Simulation summary

Q: What does HSE06 give for O-site N with added H close to the a-HfO2/a-InGa3Zn2O8 interface (z = 2.3 Å into amorphous InGa3Zn2O8, with z = 0 at interface 1) (remark: one site in one model; includes a wider rearrangement of the stack; its depth differs with its charge; the passivant doesn't stay bonded at the defect; not checked against measurements)?
A: The passivation reaction energy referenced to H2 molecules, with the Fermi level at mid-gap of amorphous InGa3Zn2O8 (negative = exothermic) is -1.60 eV.

Task: estimate the HSE06 result for O-deficient site (V_O) with 2 H added, close to the a-HfO2/a-SiO2 interface (z = 1.5 Å into amorphous SiO2, with z = 0 at interface 1) (remark: one site in one model; not checked against measurements).
Answer: passivation reaction energy referenced to H2 molecules, with the Fermi level at mid-gap of amorphous HfO2 (negative = exothermic) -0.59 eV